First-principles data

crystal & symmetry & method & remark & result \\
\hline
CaPmCuSe3 & P2_1/m & r2SCAN+rVV10 shifted to the HSE06 gap & 4f levels left out & calculated absorption threshold measured from the band-gap energy 0.76 eV; E_onset (direct absorption, α = 10/μm) 3.10 eV; absorption coefficient at 589 nm from direct transitions 1.3 per μm; ideal PCE at 0.5 μm absorber thickness (direct transitions only) 14.1 % \\
RbTl2VSe4 & I-42m & r2SCAN+rVV10 shifted to the HSE06 gap & - & calculated absorption threshold measured from the band-gap energy 0.03 eV; E_onset (direct absorption, α = 10/μm) 2.48 eV; absorption coefficient at 589 nm from direct transitions 0.00 per μm; ideal PCE at 0.5 μm absorber thickness (direct transitions only) 16.3 % \\
PbTe & I4/mmm & r2SCAN+rVV10 shifted to the HSE06 gap & - & calculated absorption threshold measured from the band-gap energy 1.30 eV; E_onset (direct absorption, α = 10/μm) 1.93 eV; ideal PCE at 0.5 μm absorber thickness (direct transitions only) 4.2 % \\
Sb4(P2Se6)3 & P21/c & r2SCAN+rVV10 shifted to the HSE06 gap & - & calculated absorption threshold measured from the band-gap energy 0.16 eV; E_onset (direct absorption, α = 10/μm) 2.52 eV; absorption coefficient at 589 nm from direct transitions 0.061 per μm; ideal PCE at 0.5 μm absorber thickness (direct transitions only) 17.1 % \\
Ca4UN4 & C2/m & r2SCAN shifted to the HSE06 gap & - & calculated absorption threshold measured from the band-gap energy 0.12 eV; E_onset (direct absorption, α = 10/μm) 2.24 eV; absorption coefficient at 589 nm from direct transitions 1.5 per μm; ideal PCE at 0.5 μm absorber thickness (direct transitions only) 26.1 % \\
SrAl2Te4 & Cccm & r2SCAN+rVV10 shifted to the HSE06 gap & - & calculated absorption threshold measured from the band-gap energy 0.98 eV; E_onset (direct absorption, α = 10/μm) 3.46 eV; absorption coefficient at 589 nm from direct transitions 0.00 per μm; ideal PCE at 0.5 μm absorber thickness (direct transitions only) 2.3 % \\
CrW2O6 & P3 & r2SCAN+U shifted to the HSE06 gap & - & calculated absorption threshold measured from the band-gap energy 0.07 eV; E_onset (direct absorption, α = 10/μm) 1.47 eV; absorption coefficient at 589 nm from direct transitions 17 per μm; ideal PCE at 0.5 μm absorber thickness (direct transitions only) 16.6 % \\
Pb3Bi2Te6 & R-3m & r2SCAN+rVV10 shifted to the HSE06 gap & - & calculated absorption threshold measured from the band-gap energy 0.21 eV; E_onset (direct absorption, α = 10/μm) 1.55 eV; absorption coefficient at 589 nm from direct transitions 90 per μm; ideal PCE at 0.5 μm absorber thickness (direct transitions only) 26.5 % \\
SrAuScSe3 & Cmcm & r2SCAN shifted to the HSE06 gap & - & calculated absorption threshold measured from the band-gap energy 0.16 eV; E_onset (direct absorption, α = 10/μm) 2.72 eV; absorption coefficient at 589 nm from direct transitions 2.3 per μm; ideal PCE at 0.5 μm absorber thickness (direct transitions only) 21.9 % \\
CsRu(PO4)2 & R-3 & r2SCAN shifted to the HSE06 gap & - & calculated absorption threshold measured from the band-gap energy 0.14 eV; E_onset (direct absorption, α = 10/μm) 2.56 eV; absorption coefficient at 589 nm from direct transitions 0.00 per μm; ideal PCE at 0.5 μm absorber thickness (direct transitions only) 17.9 % \\
BiNpO4(OH)2 & P-1 & r2SCAN shifted to the HSE06 gap & - & calculated absorption threshold measured from the band-gap energy 0.58 eV; E_onset (direct absorption, α = 10/μm) 3.13 eV; absorption coefficient at 589 nm from direct transitions 0.00 per μm; ideal PCE at 0.5 μm absorber thickness (direct transitions only) 4.8 % \\
C9H4Ag2N2O3 & C2/c & r2SCAN+rVV10 shifted to the HSE06 gap & - & calculated absorption threshold measured from the band-gap energy 0.01 eV; E_onset (direct absorption, α = 10/μm) 3.44 eV; absorption coefficient at 589 nm from direct transitions 0.00 per μm; ideal PCE at 0.5 μm absorber thickness (direct transitions only) 12.0 % \\
RbCuZrSe3 & P21/m & r2SCAN+rVV10 shifted to the HSE06 gap & - & calculated absorption threshold measured from the band-gap energy 0.66 eV; E_onset (direct absorption, α = 10/μm) 2.45 eV; absorption coefficient at 589 nm from direct transitions 6.5 per μm; ideal PCE at 0.5 μm absorber thickness (direct transitions only) 19.8 % \\
BaSrNH & R3m & r2SCAN shifted to the HSE06 gap & - & calculated absorption threshold measured from the band-gap energy 0.11 eV; E_onset (direct absorption, α = 10/μm) 2.98 eV; absorption coefficient at 589 nm from direct transitions 0.00 per μm; ideal PCE at 0.5 μm absorber thickness (direct transitions only) 8.7 % \\
Li2Pb2US6 & C2/m & r2SCAN+rVV10 shifted to the HSE06 gap & - & calculated absorption threshold measured from the band-gap energy 0.52 eV; E_onset (direct absorption, α = 10/μm) 2.75 eV; absorption coefficient at 589 nm from direct transitions 0.20 per μm; ideal PCE at 0.5 μm absorber thickness (direct transitions only) 12.5 % \\
SrEuCu2Se2F2 & P4mm & r2SCAN shifted to the HSE06 gap & - & calculated absorption threshold measured from the band-gap energy 0.48 eV; E_onset (direct absorption, α = 10/μm) 3.16 eV; absorption coefficient at 589 nm from direct transitions 0.00 per μm; ideal PCE at 0.5 μm absorber thickness (direct transitions only) 11.6 % \\